Calculated properties

Within r2SCAN+rVV10, the band of the N-H stretch of weakly hydrogen-bonded NH bonded to two Si (one mode per cell) at the reacting site after the step Ru(dmbd)(CO)3 → Ru(dmbd)(CO)2* + CO (dmbd = 2,3-dimethylbutadiene) on β-Si₃N₄(0001) functionalized with NH₂ at 6.0/nm² and NH at 6.0/nm² (1.5 nm² per periodic cell) (remark: such values missed their lab check in r2SCAN+rVV10; the product may have lower forms; rough for a hydrogen-bonded group) is found to have an anharmonic vibrational frequency in the Morse approximation of 3288 cm^-1.

Within rev-vdW-DF2, the Langmuir-Hinshelwood step hfac* + HCOOH* → Hhfac* + HCOO* on Rh(100) (Hhfac: hexafluoroacetylacetone (enol), hfac: hexafluoroacetylacetonate) is found to have a breaking O-H bond distance at the TS of 1.22 Å, an O–H distance in the transition state, forming bond of 1.20 Å, an imaginary frequency of the transition state (magnitude, rigid slab) of 538 cm^-1, a net Bader charge of the adsorbate at the transition state of -1.18 e and a zero-point vibrational energy correction to the forward reaction barrier of -0.08 eV.

Vacancy-mediated migration of Mn in TiAl₃ (I4/mmm, No. 139) (Mn substituting for Al together with an Al vacancy as the initial state, whose lowest-energy solute-vacancy complex places Mn on an Ti site) was studied in RPBE on r2SCAN geometries (remark: not checked against measurements; a lower, disordered structure isn't counted; the host rearranges differently round the pair and the lone vacancy), where its Eb(solute–vacancy), with Eb > 0 for attraction equals 0.14 eV.

Within r2SCAN+rVV10, wurtzite GaN with Ti replacing Ga at the 180° domain wall on (213̄0) (IDB* model, kink interval 2½ cells, step mechanism: kink motion, charge: +1, wall area per defect: 87 Å²) (remark: not checked against measurements) is found to have a domain-wall propagation barrier in the absence of the defect, at equal wall area of 1.138 eV.

Within LAK on r2SCAN geometries, an O atom (bonded to 1 In and 3 Zn; 2.97 Å from the defect) at an O vacancy (charge +2; the missing O was bonded to 2 In and 2 Zn; nearest metals Zn at 2.1 Å, Zn at 2.5 Å, In at 2.5 Å, Zn at 2.9 Å and In at 2.9 Å) in In-Zn-O in the amorphous phase (In:Zn at. ratio 1:3) (remark: such values missed their lab check; a learned potential made the glass; includes a lasting rearrangement of the glass) is found to have a ¹⁷O quadrupolar coupling constant C_Q of -1.79 MHz.

Within optB88-vdW//rev-vdW-DF2, the reaction Cu(hfac)(cod)* → Cu(cyclo[CCH₂CH₂CHCHCH₂CH₂CH])(hfac)* + H* on Al-terminated θ-CuAl₂(001) precovered with 3.8 C₂H₅ per nm² (1.83 nm² cell, cod: 1,5-cyclooctadiene, hfac: hexafluoroacetylacetonate) (remark: the same calculation in rev-vdW-DF2 missed its lab check on clean surfaces' barriers; the barrier may be too high, as the path starts above the reactants' lowest state; the surface itself rearranges; the layer rearranges into a higher form than its reference, and a lower one may exist; the clean surface was searched harder than the layer; it binds differently on the clean surface) is found to have a transition-state destabilization relative to the clean surface, both energies referenced to the gas (positive = less stable) of 0.54 eV.

the MoBr₃–Br bond-breaking step MoBr₄* → MoBr₃* + Br* on Si-terminated t-MoSi₂(112) with 6.5 CH₃ nm⁻² preadsorbed (slab cell with a surface area of 1.24 nm²) was studied in harmonic transition-state theory on r2SCAN+rVV10//rev-vdW-DF2 (remark: the same calculation in rev-vdW-DF2 missed its lab check on clean surfaces' barriers; the surface itself rearranges; the layer rearranges into a higher form than its reference, and a lower one may exist; an adsorbed state may be short-lived; the layer has a lower arrangement that the search missed; may include a further rebuilding of the surface; may be too fast, as any rise to the separated fragments isn't counted), where its log10 of the forward rate coefficient in s⁻¹ at 200 °C equals -0.1, its log10 of the forward rate coefficient in s⁻¹ at 300 °C equals 1.6 and its log10 of the forward rate coefficient in s⁻¹ at 400 °C equals 2.9.

Within r2SCAN (VASP), the Cu interstitial at SF(4,1) on (0001) in SiC (P6₃mc, No. 186) (4H polytype, Zhdanov notation read towards the Si face, charge state +1) is found to have a Bader charge of Cu at the lowest-energy site near the middle of the fault of 0.3 e and a shortest Cu-C bond length on the energetically lowest site close to the fault's centre of 1.962 Å.

An O atom (bonded to 3 In at 2.03 to 2.13 Å) in amorphous In-Ga-Zn oxide (In:Ga:Zn = 3:1:1) (defect-free, quenched sample 7) was studied in LAK on r2SCAN geometries (remark: such values missed their lab check; a learned potential made the glass), where its ¹⁷O quadrupolar coupling constant C_Q equals 4.29 MHz.

The ligand transfer F* + SiF2Cl2 → Cl* + SiF3Cl, which hands Cl to a top Hf atom (originally bonded to 5 F and 3 O) on fluorine-terminated m-HfO₂(1̄11) with a F surface density of 18.3 nm⁻² (1.31 nm² slab cell) was studied in RPBE//r2SCAN+rVV10 (remark: not checked against measurements; other bonds change too; the product has a lower form; the starting site has a lower form; the surface is metastable, as it has a lower form), where its ΔE_rxn (separated reactants → separated products) equals 1.11 eV and its ΔE_des of the gaseous product equals -0.18 eV.

the Ruddlesden–Popper (RP) compound Sr₄Hf₃O₁₀ (pseudomorphic (001) layer, equibiaxial strain +2%, crystal symmetry P21/c) was studied in r2SCAN+rVV10 (remark: not checked against measurements; the Ruddlesden-Popper cell can't hold tilts that may lower it), where its O weight at the valence band maximum (VBM) equals 0.95, its CBM Hf fraction equals 0.82, its CBM Sr fraction equals 0.13 and its CBM O fraction equals 0.05.

Within ωB97M-V//r2SCAN+rVV10 with a CCSD(T) cluster correction, the reaction Si3H8(g) + H* → Si2H5* + SiH4(g) (exchange with a surface group; the molecule's Si atom gives one of its own H atoms to the leaving group, and takes the surface's) at a surface Sn atom next to Ge on H-covered Ge(001)-2×1 (in-plane supercell area 2.56 nm²) (remark: not checked against measurements) is found to have a binding energy before reaction (negative if bound) of -0.61 eV, a ΔE_rxn from the separated reactants to the separated products of -0.64 eV, an E(adsorbed products) − E(separated reactants), before desorption of -0.89 eV and an energy of desorption of the gaseous product of 0.25 eV.

interstitially incorporated Ag in amorphous Si₄O₅N₂ (EF − E_VBM = Eg/2) was studied in r2SCAN+rVV10 on r2SCAN geometries (remark: not checked against measurements; a learned potential made the glass; charge or spin leaves the guest in some cells), where its most stable charge state equals 0.00 e.

Within r²SCAN, one fluorine atom introduced into the amorphous W₃₆Si₁₄N₅₀ structure (single cell, most stable site, neighbours Si 1.62, Si 2.47, N 2.53 Å, no ZPE) (remark: not checked against measurements; the glass itself settled at a site, which makes this unsure; a most stable site has a host atom moved to another place, and a lower one may have been missed; a learned potential made the glass) is found to have a solution energy per atom at the energetically most favourable site, relative to F₂(g) of -4.64 eV.

The reaction Ge-Se + H2O → Ge-OH + H-Se of one molecule with one Ge-Se bond in a-GeSe₂ (at one 2.4 Å bond picked for a low product, with the attacked Ge bonded to 4 Se, and the leaving Se to 1 Se and 1 Ge at an angle of 108° to the bond) was studied in transition-state theory on r2SCAN+rVV10 (remark: not checked against measurements; a learned potential made the glass; a higher saddle may lie on the way; no tunnelling or back reaction), where its log₁₀(k0/s⁻¹) at 900 °C, with the zero-point term absorbed into the prefactor k0 equals 11.8.

an adsorbed Mo monomer on compressively strained Cu(110) (3%, biaxial) was studied in RPBE (remark: not checked against measurements; the adatom is metastable, as it's lower once it enters or rearranges the surface; the adatom is partly embedded, or the surface buckles under it), where its barrier for replacement of a surface-layer atom by the adatom (exchange process) equals 0.039 eV.

Within HSE06 on r2SCAN+rVV10 geometries, CaTiO₃ perovskite with 2 Ca→K and 2 Ti→Ta substitutions per 8 formula units (disorder modeled by one quasirandom supercell at zero stress) (remark: not checked against measurements; the perovskite cell's tilts and polarity may come from its cation order) is found to have an energy with respect to 0.75 CaTiO₃ + 0.25 KTaO₃ in their perovskite phases of 99.2 meV per formula unit.

An O atom (bonded to 3 In and 1 Zn at 1.98 to 2.24 Å) in a-InGaZnO (In:Ga:Zn = 2:3:1) (no defects, quench #3) was studied in r2SCAN with semicore states (remark: such values missed their lab check; a learned potential made the glass), where its ¹⁷O quadrupolar coupling constant C_Q equals 2.25 MHz.

Within PBEsol ΔSCF on r2SCAN+rVV10 geometries, a C atom (in C8H21HfN2; bonded to 2 H, N and C; C-N 1.45 Å, C-C 1.53 Å) of the adsorbed product of the step O-Hf(NEt2)3* → O-HfH(NEt2)2* + EtN=CHMe (earlier: Hf(NEt2)4 binds at O-H and loses NEt2 as HNEt2) on SiO₂(101) (α-cristobalite, single SiOH: 4.9 nm⁻²) (adsorbate coverage of 0.61 per nm²) (remark: not checked against measurements; the product may have lower forms) is found to have a core-level C 1s binding-energy shift (relative to C bonded to 2 H, N and C in gaseous Hf(NEt2)4, a mean over 8 such atoms) of 0.53 eV.

An In atom (bonded to 6 O; 2.98 Å from the defect) at interstitial H (charge +1; as a hydroxyl; nearest metals Ga at 2.3 Å, In at 2.6 Å, In at 2.6 Å, Ga at 2.7 Å and Ga at 2.7 Å) in In-Ga-O in the amorphous phase (In:Ga at. ratio 1:2) was studied in HSE06 on r2SCAN geometries (remark: such values missed their lab check, which had only other elements; a learned potential made the glass), where its C_Q(¹¹⁵In) equals -341 MHz.

Within PBEsol, the band of the C-H stretch of CH bonded to two C, Ir and Pt (mixed with the symmetric C-H stretch of CH3 bonded to Pt; one mode per cell) at the reacting site after the step Pt(MeCp)Me3 → C9H15Pt* + H* (Pt(MeCp)Me3 dissociates at a C-H bond of the ring's methyl) on Ir(111), with a quarter layer of O in fcc hollows (2×2) (1.0 nm² per periodic cell) (remark: such values missed their lab check in r2SCAN+rVV10; the product may have lower forms) is found to have a harmonic wavenumber of 2908 cm^-1.

Within ωB97X-D3(BJ), the addition reaction OsO₄ + HI → OsO₃(OH)I in the gas phase is found to have a product H-I distance for the bond that was broken of 2.47 Å, a Mayer bond order of the broken H-I bond in the product of 0.05, a r(Os–I) for the bond formed in the product of 2.75 Å, a Mayer bond order (MBO) of the newly formed Os–I bond in the product of 0.79, a r(H–O) for the bond formed in the product of 0.97 Å and a Mayer bond order (MBO) of the newly formed H–O bond in the product of 0.94.

a vacancy on the Ga site near the interface of SiO₂ on both polar surfaces of GaN (d = 1.2 Å from interface 2 into GaN, (0001̄) N-face of GaN abutting SiO₂, NN: 4 N) was studied in r²SCAN (remark: one site in one model; the defect moves or rebonds away from this site; includes a wider rearrangement of the stack; not converged with the cell's size; an unsure charge correction; the same calculation in HSE06 missed its lab check), where its energy of the 0/-3 transition level relative to the valence-band edge of GaN equals 1.54 eV.

a substrate-free ZrO₂ film 6 cation layers thick, cut parallel to the (1̄11) plane of the monoclinic P21/c crystal (unpassivated, 44 Å² cell containing 1 Ca_Zr and 1 oxygen vacancy, dopants in the first cation layer at the surface) was studied in one-shot HSE06 on r2SCAN+rVV10 orbitals and geometries (remark: not checked against measurements), where its doping energy per Ca atom, rock-salt CaO source and m-ZrO₂ sink equals -0.645 eV per Ca.